When PdRhIn2 intermetallic in Fm-3m, #225 is calculated with r2SCAN meta-GGA, the mass density is 10.75 g/cc, the mean nearest-neighbour distance is 2.803 Å, the lattice parameter a is 6.473 Å and the average distance from the Rh site to its 8 nearest neighbors is 2.803 Å.